When KNaIn$_{2}$Br$_{6}$ in No. 146 is calculated with r²SCAN+rVV10 shifted to the HSE06 gap, the refractive index at long wavelengths is 1.99, the electronic permittivity is 3.95, the refractive index at 589 nm is 2.23, the birefringence at long wavelengths is 0.026, the birefringence at 589 nm is 0.079 and the onset of direct absorption at 1 per μm is 2.48 eV. We ran r2SCAN on MnPd$_{6}$Te in No. 123 and found that its nearest neighbours (Mn–Pd) is 2.77 Å, its nearest neighbours (Pd–Pd) is 2.77 Å and its nearest neighbours (Pd–Te) is 2.81 Å.